Simulation summary

Sr3CaSe8 (space group P2), [001] axis strained uniaxially by +0.8% by optB88-vdW → calculated smallest valence-to-conduction band gap at the same k-point 0.660 eV